First-principles data

r²SCAN on r²SCAN+rVV10 geometries gives the reaction Si-O + HF → Si-F + H-O of one molecule with one Si-O bond in amorphous SiOₓ with x = 1.75 (modelled as Si40O70) (at one 1.63 Å bond picked for a low product, with the attacked Si bonded to 4 O, and the leaving O to 2 Si at an angle of 139° to the bond) (remark: barely checked against measurements; the glass is a bond-switching model; probably about 0.2 eV too low, to judge by coupled cluster on molecules) a transition-state energy (relative to the free gas and the empty glass) of 0.89 eV and an activation barrier (from the molecule's lowest state beside the bond) of 1.22 eV.